Computed values

formula & space group & method & states at the Fermi level per eV per atom of its element (Ba 5d) & states at the Fermi level per eV per atom of its element (Pt 5d) & states at the Fermi level per eV per atom of its element (Au 5d) \\
\hline
Ba2PtAu & P21/m & DFT (r2SCAN) & 0.69 & 0.11 & 0.032 \\